Simulation summary

At the DFT-LDA level, perovskite SrHfO₃ with 2 Hf replaced by Sn in a supercell of 8 formula units (single quasirandom atomic arrangement, relaxed to σij = 0) (remark: not checked against measurements) shows a ΔEf w.r.t. 0.75 SrHfO₃ + 0.25 SrSnO₃ (both perovskite) of -24.9 meV per formula unit.